DFT results

- alpha-molybdenum ditelluride, point defect Hf_Mo: DFT-HSE06 nearest-neighbor Hf-Te distance (charge state 0) 2.80 angstrom, off-center displacement of Hf (charge state 0) 0.04 angstrom, nearest-neighbor Hf-Te distance (charge state -1) 2.81 angstrom, off-center displacement of Hf (charge state -1) 0.04 angstrom, nearest-neighbor Hf-Te distance (charge state -2) 2.81 angstrom, off-center displacement of Hf (charge state -2) 0.01 angstrom